First-principles data

Calculations on Ca2Cu3Mn3Tc8O24 (Pm-3) with hybrid DFT (HSE06) yield a calculated E_g of 1.62 eV.

Calculations on K3TlAt4 (P63/mmc) with r2SCAN+rVV10 yield a formation energy per atom of -1.16 eV/atom.